| Formula | Symmetry | System | Functional | Remark | Result |
|---|---|---|---|---|---|
| silicon carbide | F-43m, cubic | V_C at an undissociated perfect screw dislocation, Burgers vector 1/2⟨110⟩, line along ⟨110⟩, core structure: glide set, reconstructed with a double period, one defect per 12.3 Å of line | HSE06 on r2SCAN geometries | the same calculation in r2SCAN missed its lab check in Si; may include the metastable core's own relaxation | defect–dislocation binding energy for q = +2, positive for attraction 2.17 eV; defect–dislocation binding energy for q = +1, positive for attraction 2.80 eV; defect–dislocation binding energy for q = 0, positive for attraction 3.22 eV |
| gallium arsenide | F-43m, cubic | Ni_Ga substitutional defect at a 30° Shockley partial with As core, Burgers vector 1/6⟨112⟩, line along ⟨110⟩, glide plane (111), core structure: glide set, with its core atoms paired along the line, one defect per 16.0 Å of line | HSE06 on r2SCAN geometries | the same calculation in r2SCAN missed its lab check in Si; includes the potential of a charged line, which depends on the cell | Eb to the dislocation (Eb > 0 attractive), EF − E_VBM = 0.12 eV 0.64 eV; Eb to the dislocation (Eb > 0 attractive), EF − E_VBM = 0.93 eV 0.64 eV |